Task: estimate the rev-vdW-DF2 result for cubic HfOSe (P213).
Answer: magnetic moment 0.00 μB per atom

Q: What does r2SCAN+rVV10 give for orthorhombic LiY4Mg3 (Pmmm)?
A: The magnetic moment is 0.00 μB per atom.

Q: What does r2SCAN+U give for orthorhombic Cu2MnTi2O8 (Pmn21)?
A: The magnetic moment is 0.08 μB per atom.

Task: estimate the r2SCAN+rVV10 result for orthorhombic MnAlSi (Fdd2).
Answer: magnetic moment 0.00 μB per atom

Task: estimate the r2SCAN+rVV10 result for tetragonal Tl2HgSe2 (I4/mmm).
Answer: magnetic moment 0.00 μB per atom

Q: What does r2SCAN+rVV10 give for Nd2MnTe7 (Cmcm) (remark: 4f moments left out)?
A: The magnetic moment is 0.00 μB per atom.

Task: estimate the r2SCAN result for Be3ScO3F3 (R3).
Answer: magnetic moment 0.00 μB per atom

Task: estimate the r2SCAN+rVV10 result for monoclinic Zr5O2S8 (C2/m).
Answer: magnetic moment 0.00 μB per atom

Task: estimate the r2SCAN result for Al8Ti8Ta5Nb3O48 (P1).
Answer: magnetic moment 0.00 μB per atom

Task: estimate the r2SCAN result for NaY2RuIrH12 (R3m).
Answer: magnetic moment 0.00 μB per atom

Task: estimate the r2SCAN result for Sr3Ge2O7 (I4/mmm).
Answer: magnetic moment 0.00 μB per atom

Task: estimate the r2SCAN+rVV10 result for orthorhombic K2Mg3Te4 (C222).
Answer: magnetic moment 0.00 μB per atom

Q: What does r2SCAN+rVV10 give for cubic Rh3PdIn4 (Im-3m) (remark: the magnetic order is undecided)?
A: The magnetic moment is 0.00 μB per atom.

Q: What does r2SCAN give for orthorhombic Ir2Al3 (Immm)?
A: The magnetic moment is 0.00 μB per atom.

Task: estimate the r2SCAN result for triclinic CaTa3ON5 (P1).
Answer: magnetic moment 0.00 μB per atom

Task: estimate the r2SCAN result for Lu4Ti3O12 (P1).
Answer: magnetic moment 0.00 μB per atom

Q: What does r2SCAN+rVV10 give for K2Sb4S7 (C2/c)?
A: The magnetic moment is 0.00 μB per atom.

Q: What does r2SCANh give for ilmenite TiSnO3?
A: The magnetic moment is 0.00 μB per atom.

Q: What does r2SCAN give for cubic MnRhTe (F-43m)?
A: The magnetic moment is 1.37 μB per atom.

Task: estimate the r2SCAN+U result for monoclinic PbVO3 (P21/m) (remark: the magnetic order is undecided).
Answer: magnetic moment 0.20 μB per atom

Task: estimate the r2SCAN+U result for Bi2Co4O9 (Pbam).
Answer: magnetic moment 0.00 μB per atom

Task: estimate the r2SCAN result for monoclinic Lu4SiAsSe2 (P2/m).
Answer: magnetic moment 0.00 μB per atom

Task: estimate the r2SCAN result for monoclinic LiBe2AlGe4S8Cl8 (C2).
Answer: magnetic moment 0.00 μB per atom

Q: What does r2SCAN+U give for monoclinic Ba2LaMoO6 (C2/m)?
A: The magnetic moment is 0.00 μB per atom.